Computed values

monoclinic hafnium dioxide, Lu$_{\mathrm{Hf}}$–Si$_{\mathrm{Hf}}$ pair by HSE (remark: some electrons of Lu_Hf–Si_Hf(-3) may be the host's own; some electrons of Si_Hf(-2) may be the host's own) → binding energy (positive if they attract) (Lu_Hf(-1) + Si_Hf(-2) → Lu_Hf–Si_Hf(-3)) -0.17 eV
4H-SiC (P63mc), vacancy of C next to a vacancy of C by r²SCAN → binding energy (positive if they attract) (v_C(-1) + v_C(-1) → v_C–v_C(-2)) 1.85 eV
gallium(III) nitride, Mn$_{\mathrm{Ga}}$–Si$_{\mathrm{Ga}}$ pair by r²SCAN → binding energy (positive if they attract) (Mn_Ga(+1) + Si_Ga(+1) → Mn_Ga–Si_Ga(+2)) -0.28 eV, binding energy (positive if they attract) (Mn_Ga(0) + Si_Ga(+1) → Mn_Ga–Si_Ga(+1)) 0.18 eV, binding energy (positive if they attract) (Mn_Ga(-1) + Si_Ga(+1) → Mn_Ga–Si_Ga(0)) 0.58 eV
α-quartz SiO2 (P3221), C on Si's site next to N on O's site by r²SCAN (remark: C_Si–N_O(+2) has rearranged away from the named sites) → binding energy (positive if they attract) (C_Si(+1) + N_O(+1) → C_Si–N_O(+2)) 1.55 eV
beta-gallia, N$_{\mathrm{O}}$–N$_{\mathrm{O}}$ pair by HSE → binding energy (positive if they attract) (Fermi level at the host's own trapped hole's level) -1.12 eV, binding energy (positive if they attract) (Fermi level at mid-gap) 1.93 eV, binding energy (positive if they attract) (Fermi level at the conduction band's bottom) -0.45 eV, binding energy (positive if they attract) (between neutral defects) 1.93 eV
2H-molybdenum(IV) sulfide (P6$_3$/mmc), Nb$_{\mathrm{Mo}}$–O$_{\mathrm{S}}$ pair by HSE → binding energy (positive if they attract) (Fermi level at the valence band's top) 0.24 eV, binding energy (positive if they attract) (Fermi level at mid-gap) 0.24 eV, binding energy (positive if they attract) (Fermi level at the conduction band's bottom) 0.24 eV, binding energy (positive if they attract) (between neutral defects) 0.24 eV
HfZrO4 (Pc), Sc on Hf's site next to a vacancy of O, an ordered alloy by HSE → binding energy (positive if they attract) (Sc_Hf(0) + v_O(+2) → Sc_Hf–v_O(+2)) 0.47 eV, binding energy (positive if they attract) (Sc_Hf(-1) + v_O(+2) → Sc_Hf–v_O(+1)) 0.77 eV, binding energy (positive if they attract) (Sc_Hf(-1) + v_O(+1) → Sc_Hf–v_O(0)) 0.44 eV, binding energy (positive if they attract) (Sc_Hf(-1) + v_O(0) → Sc_Hf–v_O(-1)) 0.02 eV, binding energy (positive if they attract) (Sc_Hf(-1) + v_O(-1) → Sc_Hf–v_O(-2)) -0.20 eV, binding energy (positive if they attract) (Sc_Hf(-1) + v_O(-2) → Sc_Hf–v_O(-3)) -0.28 eV
CuAu-I ordered In$_{0.5}$Ga$_{0.5}$As, Si$_{\mathrm{Ga}}$–Te$_{\mathrm{As}}$ pair, modeled as an ordered alloy by r²SCAN → binding energy (positive if they attract) (Si_Ga(+1) + Te_As(+1) → Si_Ga–Te_As(+2)) -0.45 eV
alpha-calcium difluoride, V$_{\mathrm{Ca}}$–H$_{\mathrm{i}}$ pair by HSE (remark: v_Ca–H_i(-3) may not be converged) → binding energy (positive if they attract) (v_Ca(-2) + H_i(-1) → v_Ca–H_i(-3)) -0.77 eV
bixbyite yttrium(III) oxide, Hf$_{\mathrm{Y}}$–V$_{\mathrm{O}}$ pair by r²SCAN → binding energy (positive if they attract) (Hf_Y(+1) + v_O(+2) → Hf_Y–v_O(+3)) -0.43 eV, binding energy (positive if they attract) (Hf_Y(+1) + v_O(+1) → Hf_Y–v_O(+2)) -0.27 eV, binding energy (positive if they attract) (Hf_Y(+1) + v_O(0) → Hf_Y–v_O(+1)) 0.11 eV, binding energy (positive if they attract) (Hf_Y(0) + v_O(0) → Hf_Y–v_O(0)) 0.27 eV, binding energy (positive if they attract) (Hf_Y(0) + v_O(-1) → Hf_Y–v_O(-1)) 0.20 eV, binding energy (positive if they attract) (Hf_Y(-1) + v_O(-1) → Hf_Y–v_O(-2)) 0.28 eV
hafnon (hafnium orthosilicate), B$_{\mathrm{Si}}$–F$_{\mathrm{O}}$ pair by HSE (remark: the host may rearrange around F_O(-1)) → binding energy (positive if they attract) (B_Si(-1) + F_O(-1) → B_Si–F_O(-2)) -0.35 eV
alpha-aluminium oxide, La$_{\mathrm{Al}}$–V$_{\mathrm{Al}}$ pair by HSE (remark: La_Al–v_Al(0) can rearrange into a lower defect; the host may rearrange around La_Al–v_Al(0); La_Al–v_Al can rearrange into a lower defect; v_Al can rearrange into a lower defect) → binding energy (positive if they attract) (between neutral defects) 2.54 eV
diamond cubic Si (Fd-3m), B on Si's site next to In on Si's site by HSE → binding energy (positive if they attract) (B_Si(-1) + In_Si(0) + h⁺ → B_Si–In_Si(0)) 0.47 eV, binding energy (positive if they attract) (B_Si(-1) + In_Si(0) → B_Si–In_Si(-1)) 0.25 eV, binding energy (positive if they attract) (B_Si(-1) + In_Si(-1) → B_Si–In_Si(-2)) -0.22 eV
hexagonal lanthanum(III) oxide, Ge$_{\mathrm{La}}$–N$_{\mathrm{O}}$ pair by r²SCAN (remark: some electrons of Ge_La–N_O(-4) may be the host's own) → binding energy (positive if they attract) (Ge_La(-3) + N_O(-1) → Ge_La–N_O(-4)) 0.30 eV
rutile stannic oxide (P4$_2$/mnm), F$_{\mathrm{O}}$–In$_{\mathrm{Sn}}$ pair by HSE → binding energy (positive if they attract) (Fermi level at the valence band's top) 0.17 eV, binding energy (positive if they attract) (Fermi level at mid-gap) 0.72 eV, binding energy (positive if they attract) (Fermi level at the conduction band's bottom) 0.72 eV, binding energy (positive if they attract) (between neutral defects) 3.03 eV
anatase (titania), Al$_{\mathrm{Ti}}$–Y$_{\mathrm{Ti}}$ pair by HSE (remark: the host may rearrange around Al_Ti–Y_Ti(+1); a lower state of Al_Ti–Y_Ti(+1) may be missing; the host may rearrange around Al_Ti(+1); the host may rearrange around Y_Ti(+1)) → binding energy (positive if they attract) (Fermi level at the host's own trapped hole's level) 0.75 eV